{"compound": "adlayer of vtms on Al/Cu-terminated θ-CuAl2(101)", "system": "1.41 nm² cell, vtms: vinyltrimethylsilane, SiC5H12", "method": "RPBE//rev-vdW-DF2", "remark": "not checked against measurements; a forced packing, past saturation", "mean adsorption energy per adsorbate (negative if bound) (3.6 per nm²) [eV]": 1.29}
{"compound": "MoO3 adlayer on the Mo(111) surface", "system": "lateral cell area: 1.2 nm²", "method": "optB88-vdW//rev-vdW-DF2", "remark": "not checked against measurements", "mean adsorption energy per adsorbate (negative if bound) (0.8 per nm²) [eV]": -7.78, "mean adsorption energy per adsorbate (negative if bound) (1.7 per nm²) [eV]": -7.66, "mean adsorption energy per adsorbate (negative if bound) (2.5 per nm²) [eV]": -7.48, "mean adsorption energy per adsorbate (negative if bound) (3.3 per nm²) [eV]": -7.16, "mean adsorption energy per adsorbate (negative if bound) (4.2 per nm²) [eV]": -6.71}